First-principles data

Q: What does DFT-r2SCAN give for BaCu4S3 [Cmcm]?
A: The total magnetic moment per atom is 0.00 μB/atom.

Q: What does r²SCAN+rVV10 give for Ba2SrCd2As4 [C2/m]?
A: The total magnetic moment per atom is 0.00 μB/atom.

Task: estimate the r²SCAN+rVV10 result for HfGeSb2Te6 [Cm].
Answer: total magnetic moment per atom 0.00 μB/atom

Q: What does r²SCAN+rVV10 give for Zr3CdN [Pm-3m]?
A: The total magnetic moment per atom is 0.00 μB/atom.

Task: estimate the DFT-r2SCAN result for HfTi2S6 [R-3].
Answer: total magnetic moment per atom 0.00 μB/atom

Q: What does DFT-r2SCAN give for titanium oxydifluoride [P1]?
A: The total magnetic moment per atom is 0.00 μB/atom.

Q: What does DFT-r2SCAN give for CaMgNiAl2Si [Cmcm]?
A: The total magnetic moment per atom is 0.00 μB/atom.

Task: estimate the DFT-r2SCAN result for Hf3N [R-3c].
Answer: total magnetic moment per atom 0.00 μB/atom

Q: What does r²SCAN+rVV10 give for La2P [R-3m]?
A: The total magnetic moment per atom is 0.16 μB/atom.

Q: What does HSE06+D3 give for P4S [Amm2]?
A: The total magnetic moment per atom is 0.00 μB/atom.

Q: What does DFT-r2SCAN give for NbCoP2 [P63/mmc]?
A: The total magnetic moment per atom is 0.00 μB/atom.

Task: estimate the DFT-PBEsol result for MgZrPt [F-43m].
Answer: total magnetic moment per atom 0.18 μB/atom

Task: estimate the r²SCAN+rVV10 result for BaGeP2S6 [Pc].
Answer: total magnetic moment per atom 0.00 μB/atom

Q: What does DFT-r2SCAN give for Ir5Zn2SiB2 [P4/mbm]?
A: The total magnetic moment per atom is 0.00 μB/atom.

Task: estimate the DFT-r2SCAN result for Rb2PtTeSe [Imm2].
Answer: total magnetic moment per atom 0.00 μB/atom

Q: What does DFT-r2SCAN give for CsRb2Ta(O2)4 [I-42m]?
A: The total magnetic moment per atom is 0.00 μB/atom.